compound & space group & functional & remark & energy of mixing from InSc3O6 and InAl3O6 in the Cm structure [meV/atom] \\
\hline
InSc₂AlO₆ & #8 & MACE-MPA-0 (machine-learned potential) & doubtful: the cell and its end members may not have kept one structure & 29.71 \\